1. Co2AuAgSn4 (P2/m), neutral Co-on-Sn antisite (next to 2 Ag, 1 Au, 3 Co and 3 Sn), 32-atom cell: LDA density of states within about 0.4 eV of the Fermi level 0.737 states/eV per atom, spin polarisation near the Fermi level -10.45 %, net spin moment of the cell 3.095 μB, largest spin moment on one atom 1.769 μB
2. ordered Zn₀.₅Hg₀.₅Se₀.₂₅Te₀.₅S₀.₂₅ (P1, #1): Hartree-Fock (remark: doubtful: it includes the strain energy of another functional's geometry) energy of mixing from Zn4SeTe2S and Hg4SeTe2S in the Cm structure 5.100 meV/atom
3. IrSrSi (P2₁3, #198): GGA-PBEsol bulk modulus 90 GPa
4. Cd₆S₂Se₃Te (P3m1, #156), neutral selenium self-interstitial (Seᵢ), 48-site supercell, all Δμ = 0 relative to the elemental phases: LDA (remark: doubtful: it includes the strain energy of another functional's geometry) formation energy 1.17 eV
5. NiTa2Se6, Bi substituting for Se (site 2 of 3) in a sheet, 1 in 18: GGA-PBEsol density of states within about 0.4 eV of the Fermi level 0.309 states/eV per atom
6. FeCo3B4 (Pm), neutral Co vacancy (site 2 of 3), 32-atom cell: r²SCAN density of states within about 0.4 eV of the Fermi level 0.406 states/eV per atom, spin polarisation near the Fermi level -20.94 %, net spin moment of the cell 3.706 μB, largest spin moment on one atom 1.664 μB
7. IrPtNi2Al4 (I4mm), (100) surface, 8.1 Å film: r²SCAN density of states within about 0.2 eV of the Fermi level 0.379 states/eV per atom
8. BaPdP (P-6m2), neutral Ba interstitial, 24-atom cell: r²SCAN largest shift of a host atom 2.457 Å